Rb5AgO2Te (P4/mmm) was studied in GGA-PBEsol, where its shear modulus (VRH average) equals 9.54 GPa, its isotropic Young's modulus in the Voigt–Reuss–Hill (VRH) scheme equals 24.95 GPa, its C$_{11}$ equals 39.09 GPa, its C$_{12}$ equals 8.41 GPa, its C$_{13}$ equals 13.72 GPa and its C$_{33}$ equals 47.05 GPa.